stack of 6 WSe$_{2}$ monolayers in AbA/BcB/AbA/BcB/CaC/AbA order from the bottom, sites lettered from the bottom, anions in capitals by r²SCAN+rVV10 (remark: not checked against measurements) → mean on-site electrostatic potential of layer 5 with respect to that of layer 4 (layers labeled from the bottom) -49.2 mV, charge transfer (CT) in electrons from lower layer 4 to upper layer 5 1.45 ×10¹² cm⁻², mean on-site electrostatic potential of layer 6 with respect to that of layer 5 (layers labeled from the bottom) -54.7 mV, charge transfer (CT) in electrons from lower layer 5 to upper layer 6 1.49 ×10¹² cm⁻²